Within r2SCAN, TaSc2 (C2/m) is found to have an absorption cross section per unit volume of a small sphere in water from 400 to 700 nm of 13 μm²/μm³ and an absorption cross section per unit volume of a small sphere in water from 700 to 1350 nm of 3.9 μm²/μm³.
Within r2SCAN, Pt2Ga5 (C2/c) is found to have an absorption cross section per unit volume of a small sphere in water from 400 to 700 nm of 10 μm²/μm³ and an absorption cross section per unit volume of a small sphere in water from 700 to 1350 nm of 3.3 μm²/μm³.
Within r2SCAN, AlMo5V6 (Immm) is found to have an absorption cross section per unit volume of a small sphere in water from 400 to 700 nm of 10 μm²/μm³ and an absorption cross section per unit volume of a small sphere in water from 700 to 1350 nm of 3.0 μm²/μm³.
Au3PtLa4 (Pmm2) was studied in r2SCAN, where its absorption cross section per unit volume of a small sphere in water from 400 to 700 nm equals 27 μm²/μm³ and its absorption cross section per unit volume of a small sphere in water from 700 to 1350 nm equals 6.4 μm²/μm³.
ScRuB2 (Pnma) was studied in r2SCAN, where its absorption cross section per unit volume of a small sphere in water from 400 to 700 nm equals 13 μm²/μm³ and its absorption cross section per unit volume of a small sphere in water from 700 to 1350 nm equals 3.7 μm²/μm³.
Within r2SCAN, Al2Ba3Ge2 (C2/m) is found to have an absorption cross section per unit volume of a small sphere in water from 400 to 700 nm of 13 μm²/μm³ and an absorption cross section per unit volume of a small sphere in water from 700 to 1350 nm of 6.4 μm²/μm³.
Ga5Au7Y (Imm2) was studied in r2SCAN, where its absorption cross section per unit volume of a small sphere in water from 400 to 700 nm equals 14 μm²/μm³ and its absorption cross section per unit volume of a small sphere in water from 700 to 1350 nm equals 2.6 μm²/μm³.
AlAuSc2 (Amm2) was studied in r2SCAN, where its absorption cross section per unit volume of a small sphere in water from 400 to 700 nm equals 23 μm²/μm³ and its absorption cross section per unit volume of a small sphere in water from 700 to 1350 nm equals 5.4 μm²/μm³.
Within r2SCAN, La2MgNi3Ga4 (P-4m2) is found to have an absorption cross section per unit volume of a small sphere in water from 400 to 700 nm of 21 μm²/μm³ and an absorption cross section per unit volume of a small sphere in water from 700 to 1350 nm of 5.7 μm²/μm³.
Ga4Co5Cr (P4/mmm) was studied in r2SCAN, where its absorption cross section per unit volume of a small sphere in water from 400 to 700 nm equals 13 μm²/μm³ and its absorption cross section per unit volume of a small sphere in water from 700 to 1350 nm equals 5.5 μm²/μm³.
Within r2SCAN, Ca2AuZn (Amm2) is found to have an absorption cross section per unit volume of a small sphere in water from 400 to 700 nm of 40 μm²/μm³ and an absorption cross section per unit volume of a small sphere in water from 700 to 1350 nm of 4.8 μm²/μm³.
IrRh5Hf6 (Immm) was studied in r2SCAN, where its absorption cross section per unit volume of a small sphere in water from 400 to 700 nm equals 21 μm²/μm³ and its absorption cross section per unit volume of a small sphere in water from 700 to 1350 nm equals 5.6 μm²/μm³.
Within r2SCAN, Zn4Ni2La3 (C2/m) is found to have an absorption cross section per unit volume of a small sphere in water from 400 to 700 nm of 20 μm²/μm³ and an absorption cross section per unit volume of a small sphere in water from 700 to 1350 nm of 4.6 μm²/μm³.
Within r2SCAN, In5Ga3 (Cmmm) is found to have an absorption cross section per unit volume of a small sphere in water from 400 to 700 nm of 2.9 μm²/μm³ and an absorption cross section per unit volume of a small sphere in water from 700 to 1350 nm of 0.72 μm²/μm³.
Within r2SCAN, YRuZn2 (P21/m) is found to have an absorption cross section per unit volume of a small sphere in water from 400 to 700 nm of 18 μm²/μm³ and an absorption cross section per unit volume of a small sphere in water from 700 to 1350 nm of 4.5 μm²/μm³.
Within r2SCAN, Zn3PtLa2Ge4 (P-4m2) is found to have an absorption cross section per unit volume of a small sphere in water from 400 to 700 nm of 14 μm²/μm³ and an absorption cross section per unit volume of a small sphere in water from 700 to 1350 nm of 4.0 μm²/μm³.
Ti5HfC5 (C2/m) was studied in r2SCAN, where its absorption cross section per unit volume of a small sphere in water from 400 to 700 nm equals 14 μm²/μm³ and its absorption cross section per unit volume of a small sphere in water from 700 to 1350 nm equals 5.1 μm²/μm³.
Within r2SCAN, NiPd3As2 (Ibam) is found to have an absorption cross section per unit volume of a small sphere in water from 400 to 700 nm of 18 μm²/μm³ and an absorption cross section per unit volume of a small sphere in water from 700 to 1350 nm of 6.9 μm²/μm³.
Within r2SCAN, InCu4 (I4/m) is found to have an absorption cross section per unit volume of a small sphere in water from 400 to 700 nm of 25 μm²/μm³ and an absorption cross section per unit volume of a small sphere in water from 700 to 1350 nm of 0.61 μm²/μm³.
Sc2SnS (R-3m) was studied in r2SCAN, where its absorption cross section per unit volume of a small sphere in water from 400 to 700 nm equals 22 μm²/μm³ and its absorption cross section per unit volume of a small sphere in water from 700 to 1350 nm equals 4.7 μm²/μm³.
Within r2SCAN, Pd3NiSb2 (Cmc2_1) is found to have an absorption cross section per unit volume of a small sphere in water from 400 to 700 nm of 18 μm²/μm³ and an absorption cross section per unit volume of a small sphere in water from 700 to 1350 nm of 4.2 μm²/μm³.
BaAg2Al3 (C2/m) was studied in r2SCAN, where its absorption cross section per unit volume of a small sphere in water from 400 to 700 nm equals 15 μm²/μm³ and its absorption cross section per unit volume of a small sphere in water from 700 to 1350 nm equals 3.9 μm²/μm³.
Au3AcSi (I4mm) was studied in r2SCAN, where its absorption cross section per unit volume of a small sphere in water from 400 to 700 nm equals 28 μm²/μm³ and its absorption cross section per unit volume of a small sphere in water from 700 to 1350 nm equals 3.5 μm²/μm³.
Zn11MgLa (C2/m) was studied in r2SCAN, where its absorption cross section per unit volume of a small sphere in water from 400 to 700 nm equals 9.4 μm²/μm³ and its absorption cross section per unit volume of a small sphere in water from 700 to 1350 nm equals 2.9 μm²/μm³.
Y3RhIr2In3 (P-62m) was studied in r2SCAN, where its absorption cross section per unit volume of a small sphere in water from 400 to 700 nm equals 16 μm²/μm³ and its absorption cross section per unit volume of a small sphere in water from 700 to 1350 nm equals 6.0 μm²/μm³.
PtPd3Ca2Sb4 (P-4m2) was studied in r2SCAN, where its absorption cross section per unit volume of a small sphere in water from 400 to 700 nm equals 27 μm²/μm³ and its absorption cross section per unit volume of a small sphere in water from 700 to 1350 nm equals 5.6 μm²/μm³.
Within r2SCAN, ZrHfLaN3 (P2_1/m) is found to have an absorption cross section per unit volume of a small sphere in water from 400 to 700 nm of 16 μm²/μm³ and an absorption cross section per unit volume of a small sphere in water from 700 to 1350 nm of 10 μm²/μm³.
CaZr2Pd9 (P4/mmm) was studied in r2SCAN, where its absorption cross section per unit volume of a small sphere in water from 400 to 700 nm equals 9.7 μm²/μm³ and its absorption cross section per unit volume of a small sphere in water from 700 to 1350 nm equals 2.4 μm²/μm³.
ZnAu2Ag2Cu (Pmc2_1) was studied in r2SCAN, where its absorption cross section per unit volume of a small sphere in water from 400 to 700 nm equals 28 μm²/μm³ and its absorption cross section per unit volume of a small sphere in water from 700 to 1350 nm equals 1.2 μm²/μm³.
TiNiRhPd (Pmmm) was studied in r2SCAN, where its absorption cross section per unit volume of a small sphere in water from 400 to 700 nm equals 7.0 μm²/μm³ and its absorption cross section per unit volume of a small sphere in water from 700 to 1350 nm equals 2.0 μm²/μm³.
Within r2SCAN, CoNi2Se4 (Imma) is found to have an absorption cross section per unit volume of a small sphere in water from 400 to 700 nm of 19 μm²/μm³ and an absorption cross section per unit volume of a small sphere in water from 700 to 1350 nm of 5.6 μm²/μm³.
Rh5B4 (P6_3/mmc) was studied in r2SCAN, where its absorption cross section per unit volume of a small sphere in water from 400 to 700 nm equals 13 μm²/μm³ and its absorption cross section per unit volume of a small sphere in water from 700 to 1350 nm equals 4.7 μm²/μm³.